DFT results

compound; symmetry; case; functional; remark; result
clean Si(001)-2×1; -; band of the Si-H stretch of SiH bonded to three Si (one mode per cell) at the reacting site after the step SiH4(g) → SiH3* + H* (at neighbouring atoms of two dimers in one row (bare Si and bare Ge)), 2.4 nm² cell; rev-vdW-DF2; the product may have lower forms; harmonic vibrational wavenumber ν̃ 2065 cm⁻¹
amorphous SiO2 with 4.1 OH/nm²; -; "band of the Si-O stretch of OH bonded to Si (mixed with the motion of the slab's own bonds; 3 modes per cell) at the reacting site before the step O-H* + SiH3(NiPr2) → O-SiH3* + HNiPr2, simulation cell of 1.5 nm²"; r2SCAN+rVV10; "such values missed their lab check in r2SCAN+rVV10; one small patch, and a learned potential made the glass"; "mean harmonic wavenumber weighted by IR intensity 963 cm⁻¹; harmonic frequency ω of the deuterated analog (D for H) 950 cm⁻¹"
gaseous AlF2I⁻; -; doublet, anion of: difluoroiodoaluminium; ωB97X-D3(BJ); -; "mode 1 harmonic frequency (6 modes sorted low to high) 126 cm⁻¹; mode 2 harmonic frequency (6 modes sorted low to high) 148 cm⁻¹; mode 3 harmonic frequency (6 modes sorted low to high) 259 cm⁻¹; mode 4 harmonic frequency (6 modes sorted low to high) 311 cm⁻¹; mode 5 harmonic frequency (6 modes sorted low to high) 683 cm⁻¹; mode 6 harmonic frequency (6 modes sorted low to high) 762 cm⁻¹"
β-Si3N4(0001) with 6.0 NH2 and 6.0 NH per nm²; -; band of the symmetric C-H stretch of CH3 bonded to N (one mode per cell) at the reacting site after the step N-H* + SiMe2(NMe2)2 → N-SiMe(NMe2)2* + CH4, 1.5 nm² cell; GGA-PBEsol; "such values missed their lab check in r2SCAN+rVV10; the product may have lower forms"; harmonic vibrational wavenumber ν̃ 2861 cm⁻¹
gaseous AlHF2⁺; -; doublet, cation of: difluorohydridoaluminium; ωB97X-D3(BJ); -; "mode 1 harmonic frequency (6 modes sorted low to high) 206 cm⁻¹; mode 2 harmonic frequency (6 modes sorted low to high) 207 cm⁻¹; mode 3 harmonic frequency (6 modes sorted low to high) 241 cm⁻¹; mode 4 harmonic frequency (6 modes sorted low to high) 756 cm⁻¹; mode 5 harmonic frequency (6 modes sorted low to high) 855 cm⁻¹; mode 6 harmonic frequency (6 modes sorted low to high) 1134 cm⁻¹"
wurtzite gallium nitride; P63mc; silicon-iron pair (Si_{Ga}–Fe_{Ga}), charge +1, C1 symmetry, local vibrational mode: the highest of 7, mainly a stretch of N-Si; PBEsol at r2SCAN's lattice; may lie within the host's longitudinal optical band; ω_harm 761 cm⁻¹
H/Ge(110) (H-capped everywhere but the reacting site); -; "band of the twist of SiH2 bonded to Ge and Si (mixed with the rock of SiH3 bonded to Si; one mode per cell) at the reacting site after the step Si2H6(g) → Si2H5* + H* (at two bonded surface atoms (bare Ge and bare Ge)), simulation cell of 1.4 nm²"; rev-vdW-DF2; the product may have lower forms; harmonic vibrational wavenumber ν̃ 670 cm⁻¹
hydroxylated α-Al2O3(0001), with 15.3 bridging OH per nm²; -; "band of the O-H stretch of hydrogen-bonded OH bonded to two Al (the lower in wavenumber of 2 such; one mode per cell) at the reacting site after the step O-H* + O-MoF5* → (O)2MoF4* + HF (earlier: MoF6 binds at O-H and loses F as HF), 1.4 nm² cell"; r2SCAN+rVV10; "such values missed their lab check in r2SCAN+rVV10; the product may have lower forms"; "harmonic vibrational wavenumber ν̃ 3587 cm⁻¹; harmonic frequency ω of the deuterated analog (D for H) 2612 cm⁻¹"
h-boron nitride; P63/mmc; hydrogen-vacancy pair (H_{i}–Va_{N}), at the measured lattice, charge -1, C1 but nearly Cs symmetry, local vibrational mode: the only one, mainly a stretch of B-H; r²SCAN; -; "ω_harm 2767 cm⁻¹; harmonic frequency with the defect's H replaced by D 2042 cm⁻¹; ω_harm (¹¹B → ¹⁰B at one B site 1.17 Å from the defect H) 2778 cm⁻¹"
cubic cuprous oxide; Pn-3m; hydrogen-hydrogen pair (H_{i}–H_{i}), charge 0, C1 symmetry, local vibrational mode: the 2nd highest of 6 found about its light atoms, mainly a stretch of Cu-H; PBEsol at r2SCAN's lattice; "the structure may be metastable in r2SCAN; the defect has a further local mode, which wasn't calculated; rough, as the stretch pulls hard on its neighbours"; ω_harm 1476 cm⁻¹
gaseous MoCl2⁻; -; sextet, anion of: molybdenum dichloride; ωB97X-D3(BJ); -; "mode 1 harmonic frequency (4 modes sorted low to high) 63 cm⁻¹; mode 2 harmonic frequency (4 modes sorted low to high) 65 cm⁻¹; mode 3 harmonic frequency (4 modes sorted low to high) 273 cm⁻¹; mode 4 harmonic frequency (4 modes sorted low to high) 318 cm⁻¹"
wurtzite AlN; P63mc; vacancy of N next to interstitial H, charge 0, Cs symmetry, local vibrational mode: the highest of 3, an asymmetric Al-H-Al stretch; PBEsol at r2SCAN's lattice; rough, as the stretch pulls hard on its neighbours; ω_harm 2109 cm⁻¹